Computed values

Formula; Symmetry; Functional; Result
cubic CsSrCl3; -; GGA-PBE; net spin moment 0.00 Bohr magnetons per atom
MnWI5; Cmme, no. 67; r2SCAN+U+rVV10; energy above the convex hull of competing phases 55 meV/atom
MgScAlS4; I-4, no. 82; GGA-PBE; net spin moment 0.00 Bohr magnetons per atom
Nb2Mo2O11; C2/m, no. 12; r²SCAN; "ρ 4.57 g/cm^3; energy above the convex hull of competing phases 31 meV/atom; cohesive energy Ec 6.12 eV/atom"
LiCoN; P21/c; HSE; calculated minimum direct energy gap 1.34 eV
Pr2WN4; Fd-3m; r²SCAN; average volume per atom 16.0 Å3/atom
K4CdZnS4; I222; G0W0@r2SCAN; offset of the lowest direct bandgap above the fundamental bandgap in one-shot GW before excitonic corrections 0.00 eV
Cs2AuF5; C2/m, no. 12; r²SCAN; calculated minimum direct energy gap 2.50 eV